Computed values

| Compound | Space group | Case | Theory | Remark | Result |
|---|---|---|---|---|---|
| rhombohedral Cu₃PtCo₄O₈ | R3̄m, #166 | - | DFT-PBEsol | - | volume per atom 9.8 Å^3/atom |
| α-vanadium pentoxide | Pmmn, #59 | (100) facet, 7.1 Å film | DFT (r2SCAN) | - | average nearest-neighbor distance 1.662 Å; film thickness t from the outermost nuclear positions 5.891 Å; minimum interatomic distance 1.576 Å |
| MnFe3Ni | I4mm | - | SOGGA | - | density of electronic states g(E) within roughly 0.2 eV on either side of the Fermi level 1.580 states/eV per atom; spin polarization near the Fermi level -24.77 %; largest atomic spin magnetic moment 2.532 μB |
| Hf2Pd2Cu2InGa | P-4m2 | neutral N interstitial, 32-atom cell, from the pure elements | r2SCAN+D3(BJ)-ATM | doubtful: it includes the strain energy of another functional's geometry | ΔEf -0.36 eV |
| Ti2VMoC4 | R3m | (11-20) surface, 4.5 Å film | HSE12s | - | calculated Eg 0.00 eV |
| rhombohedral Mg₂InN | R3̄m, #166 | (112̄0) facet, 4.8 Å film | optB88-vdW | - | density of electronic states g(E) within roughly 0.2 eV on either side of the Fermi level 0.328 states/eV per atom |
| orthorhombic NbReS₂Te₂ | Imm2, #44 | - | DFT (r2SCAN) | doubtful: it includes the strain energy of another functional's geometry | ΔEf -0.66 eV/atom |
| tetragonal Ba₂LaRh | P4/nmm, #129 | (100) facet, 8.2 Å film | DFT (r2SCAN) | doubtful | electron work function 2.33 eV |
| monoclinic Ga₂Al₄P₃As₃ | Cm, #8 | - | hybrid DFT (HSE06) | - | calculated widest band gap in the vicinity of the Fermi level 2.014 eV; calculated occupied-unoccupied gap 2.014 eV |
| tetragonal CdIn₂O₄ (cadmium indate) | I4₁/amd, #141 | Y at the Cd position (Y_Cd), 1 in 4 | hybrid DFT (HSE06) | - | calculated widest band gap in the vicinity of the Fermi level 2.378 eV; calculated occupied-unoccupied gap 0.000 eV |
| MnW3B8 | Pm | - | DFT (LDA) | - | net spin moment 0.00 Bohr magnetons per atom |
| tetragonal ordered Hf₀.₅Ti₀.₅IrNi₂Ge₂ | I4mm, #107 | - | DFT (r2SCAN) | doubtful: the cell and its end members may not have kept one structure | ΔH_mix relative to TiIrNi₂Ge₂ (P4mm) and HfIrNi₂Ge₂ (P4mm) 3.798 meV per atom |
| cubic Ti₃Zn₃N | Fd3̄m, #227 | Mg at the Zn position (Mg_Zn) (6-fold site), 1 in 12 | DFT-PBEsol | - | ΔE_sub 1.00 eV |
| rhombohedral SnSb₂Te₄ | R3̄m, #166 | Al at the Sn position (Al_Sn), 1 in 4 | hybrid DFT (HSE06) | - | calculated widest band gap in the vicinity of the Fermi level 0.261 eV; calculated occupied-unoccupied gap 0.000 eV |
| tetragonal CoPtNi₃ | I4mm, #107 | - | DFT-PBEsol | - | net spin moment 0.76 Bohr magnetons per atom |
| tetragonal ordered KMgAs₀.₅Sb₀.₅ | P4mm, #99 | - | DFT-PBEsol | - | effective mass of electrons 0.16 m0 |